r2SCAN linear response predicts that Co2FeSi (Fm-3m) (transition: Curie) has a mean-field Curie temperature by linear response of 2183 K, a Curie-Weiss temperature by linear response of 1666 K, a magnon bandwidth by linear response of 979 meV and a spin-wave stiffness by linear response of 432 meV Å². As measured, it has a Curie-Weiss temperature of 1150 K (Heusler) and a spin-wave stiffness of 715 meV Å².